First-principles data

4H-SiC in #186, La_{Si}, polytype 4H, cubic (k) Si site, charge state -1, N_def = 1E20 cm^-3, direction-averaged, carrier scattering of phonons omitted
functional: HSE06 (partly with r²SCAN force constants) + T-matrix and Boltzmann transport
remark: the same calculation in r2SCAN missed its lab check on dopants that give free carriers; the defect's scattering is probably a little low; from a small supercell, whose images affect the defect strongly
κ_L (300 K, boundary MFP 20 nm): 25.3 W/mK
κ_L (300 K, boundary MFP 100 nm): 53.0 W/mK
κ_L (300 K, boundary MFP 1000 nm): 80.3 W/mK

alpha-Al2O3 in R-3c, Na on Al's site, charge -2, no free-carrier scattering, averaged over directions
functional: HSE06 (partly with r²SCAN force constants) + T-matrix and Boltzmann transport
remark: the same calculation in r2SCAN missed its lab check on dopants that give free carriers; the defect's scattering is probably a little low
κ_lat(300 K) at a defect concentration of 1×10¹⁷ cm⁻³: 37.3 W/mK
lattice thermal conductivity (LTC) with 1 × 10^18 defects/cm^3 at room temperature: 37.3 W/mK
κ_L at room temperature with 1 × 10¹⁹ defects/cm³: 36.7 W/mK
phonon thermal conductivity at room temperature and a defect density of 1 × 10²⁰ cm⁻³: 32.2 W/mK
lattice thermal conductivity κ_L (300 K, 1e21 defects/cm³): 20.2 W/mK

β-Ga2O3 in C2/m, Cu on Ga's site, octahedral Ga site, neutral, 2 unpaired electrons, 1e20 defects/cm³, axes b < c < a
functional: HSE06 (partly with r²SCAN force constants) + T-matrix and Boltzmann transport
remark: the same calculation in r2SCAN missed its lab check; leaves out scattering by the defect's spin or reorientation
lattice thermal conductivity along the a axis at room temperature: 12.1 W/mK
phonon thermal conductivity in the b direction at room temperature: 19.4 W/mK
lattice thermal conductivity perpendicular to the ab plane at room temperature: 16.2 W/mK

zinc-blende InP in F-43m, Hf on In's site, charge +1, no free-carrier scattering, 1e20 defects/cm³
functional: r²SCAN + T-matrix and Boltzmann transport
remark: this method missed its lab check on dopants that give free carriers
lattice thermal conductivity at room temperature with defect scattering from the mass difference only: 35.1 W/mK